compound & symmetry & theory & magnetic moment per atom [μB per atom] \\
\hline
bismuth aluminum iodide (Bi$_{2}$AlI$_{5}$) & C2/m & r2SCAN+D4 & 0.00 \\
Sc$_{3}$SbTe$_{3}$ & P2$_{1}$/m & r²SCAN & 0.00 \\